HSE06//r²SCAN+rVV10 run on bare α-quartz SiO2(0001), closed by siloxane bridges (remark: this level lies at the slab's back; a thin slab's edges, which may be those of its other face) finished: valence band maximum relative to the vacuum level = -9.68 eV
DFT (r2SCAN) run on excess fluorine atom in a-Mo2C, average over simulation cells (remark: not checked against measurements; an unconverged hop may be higher; a learned potential made the glass) finished: zero-point correction to the activation energy of permeation (from F2 gas) = 0.02 eV
ωB97M-V//ωB97X-D3(BJ) run on reaction P2H4(g) → PH2PH(g) + H(g), parent molecule: diphosphane (remark: not checked against measurements) finished: bond dissociation energy at 0 K = 3.35 eV
LAK + Boltzmann transport with a constant mean free path run on SrMgIn3 in No. 119, r2SCAN lattice parameters and atomic positions (remark: not checked against measurements) finished: transverse orbital magnetoresistance Δρ/ρ (averaged over three axes, with field times mean free path at 100 T nm) = 0.94 %, transverse orbital magnetoresistance Δρ/ρ (averaged over three axes, with field times mean free path at 1000 T nm) = 31 %, longitudinal orbital magnetoresistance Δρ/ρ (averaged over three axes, with field times mean free path at 100 T nm) = 0.32 %, longitudinal orbital magnetoresistance Δρ/ρ (averaged over three axes, with field times mean free path at 1000 T nm) = 9.3 %
HSE06 on r²SCAN geometries run on amorphous InGaZnO4, O atom (bonded to 1 In, 1 Ga and 2 Zn; 2.65 Å from the defect) at an O vacancy holding one H (charge -1; as H on metal; the missing O was bonded to 2 In, 1 Ga and 1 Zn; nearest metals In at 1.6 Å, In at 2.0 Å, Zn at 2.2 Å, Ga at 3.3 Å and Ga at 3.4 Å) (remark: such values missed their lab check; a learned potential made the glass; metals trap two of the electrons, and in HSE06 such forms are almost never as stable as charge +1; the sign means little, as η is near 1) finished: quadrupole coupling C_Q of ¹⁷O = 3.92 MHz
HSE06 on r²SCAN+rVV10 geometries run on rs-ZnO with 8.33 cation% Ca, zero stress, one Zn44Ca4O48 special quasirandom structure (SQS) (remark: this method missed its lab check) finished: computed band gap (counting any defect levels) = 3.00 eV
ωB97M-V//ωB97X-D3(BJ) run on gas-phase ion-pair formation e⁻ + SiMe2(iPr) → SiMe(iPr)⁺ + CH3⁻ + e⁻ (remark: not checked against measurements) finished: thermochemical threshold energy at 0 K = 10.06 eV
optB88-vdW//r²SCAN+rVV10 run on bare Ru(0001), reaction Ru(EtCp)(dmpd) → C14H19Ru* + H* (by C-H scission; Ru(EtCp)(dmpd) = (2,4-dimethylpentadienyl)(ethylcyclopentadienyl)ruthenium) at a full inhibitor layer of acetylacetone (enol) (bound by Hacac → C5H7O2* + ½ H2; 2.5 per nm²), 1.57 nm² cell (remark: not checked against measurements; the inhibitors move aside, over an unknown barrier) finished: transition-state energy (relative to the separated reactants) = 0.54 eV, activation barrier (from the adsorbed state) = 1.71 eV, shift of the transition-state energy by the inhibitor (inhibited less uninhibited surface, each at its best site) = 1.59 eV, reaction energy (from the separated reactants to the adsorbed products) = 0.10 eV
DD-r²SCAN run on diamond cubic Si in Fd-3m, vacancy of Si next to interstitial F, net spin 1 μB at charge 0 and 2 μB at charge -1 (remark: a lower electronic state was found; the spin is unsure; such values missed their lab check) finished: emission width at 0 K (hole capture at charge -1) = 0.10 eV
r²SCAN+rVV10//rev-vdW-DF2 run on W(110) with adsorbed SiH2F2 (remark: the same calculation in rev-vdW-DF2 missed its lab check) finished: adsorption energy (negative if bound) = -2.71 eV, formation energy (against HF(g), SiH4(g) and H2(g)) = -5.32 eV
r²SCAN+rVV10 run on free-standing β-Ga2O3 (-201) slab (C2/m phase) with 6 cation layers, orientation referred to a 12.2 Å × 3.0 Å × 5.8 Å cell, 2×1 periodic cell, after adsorption of 4 HF per 45 Å² on each face (remark: not checked against measurements; sensitive to the arrangement of H) finished: magnitude of the difference between its faces' vacuum levels = 0.00 eV, change in ionisation energy from the bare film (from the bulk band edge, mean of both faces) = -1.49 eV
DFT (PBEsol) run on rutile TiO2/SiO2 (101) superlattice, layer thicknesses of 1 and 1 cation planes, stress-free P21 structure (remark: not checked against measurements) finished: lowest zone-center optical phonon (24-atom cell, no LO-TO splitting) = 117 cm-1, highest zone-center optical phonon (24-atom cell, no LO-TO splitting) = 885 cm-1
rev-vdW-DF2 run on Ti(CH3CH(CH3)O)2 adsorbed on Al-terminated γ-TiAl(110) (remark: this method missed its lab check) finished: formation energy (against Ti(s), CH4(g), H2O(g) and H2(g)) = 0.40 eV
ωB97M-V/C-PCM//B3LYP-D4 run on the aqueous cleavage of the Si-O bond of Si(OH)3-OZr(OH)3 (a cluster model of a silicate of Zr) by HF2⁻, 3 further explicit waters, etchant at 1 mol/L, associative path (remark: this method missed its lab check; the change with temperature is unreliable; the metal has fewer neighbors than in many solids, so may react far more easily than its film; the metal may hold too few waters; forms with a further bridge, which can be much lower, were left out) finished: log10 of the Eyring rate per bond in s⁻¹ (80 °C, 1 mol/L of etchant) = 6.3
harmonic transition-state theory on optB88-vdW//rev-vdW-DF2 run on the reaction Al(CH2CHCH2)(N(CH3)2)* → Al(N(CH3)2)* + CH2CHCH2* on Al/Rh-terminated RhAl(110) (remark: the same calculation in rev-vdW-DF2 missed its lab check on barriers) finished: log10 of the forward rate constant in s⁻¹ (200 °C) = 6.6, log10 of the forward rate constant in s⁻¹ (300 °C) = 8.0, log10 of the forward rate constant in s⁻¹ (400 °C) = 8.9, log10 of the backward rate constant in s⁻¹ (300 °C, per site at unit coverages) = 6.5
LAK on r²SCAN geometries run on In2O3 (amorphous), O atom (bonded to 4 In at 2.12 to 2.40 Å), quenched structure 4, no defects (remark: such values missed their lab check; a learned potential made the glass) finished: quadrupole coupling C_Q of ¹⁷O = 3.28 MHz